Simulation summary

gas-phase abstraction Pt(MeCp)(CH3)3 + Br → Pt(MeCp)(CH2)(CH3)2 + HBr by PBE0-D3(BJ)//ωB97X-D3(BJ) (remark: the same calculation in ωB97M-V missed its lab check on transition metals' reaction enthalpies) -> enthalpy of reaction at 298 K 44.5 kJ/mol